First-principles data

| Crystal | Symmetry | Functional | Result |
|---|---|---|---|
| hexagonal Al$_3$IrCa$_3$Ge$_2$ | P$\bar{6}$2m | DFT (r2SCAN) | field gradient's asymmetry (Ca) 0.14; field gradient Vzz (Ir) -15.4 ×10²¹ V/m²; field gradient's asymmetry (Ir) 0.00 |
| Ti2Mn2RuIrSi2 | P-4m2 | DFT (r2SCAN) | field gradient's asymmetry (Ir) 0.00; quadrupole coupling size (Ir) 5.46 MHz; highest NQR line (Ir) 2.73 MHz |
| BaSr3Au4 | Im-3m | DFT (r2SCAN) | field gradient's asymmetry (Au) 0.00; quadrupole coupling size (Au) 120 MHz; highest NQR line (Au) 59.9 MHz |
| monoclinic AuGeSiP$_3$ | Cm | DFT (r2SCAN) | field gradient's asymmetry (Si) 0.04 |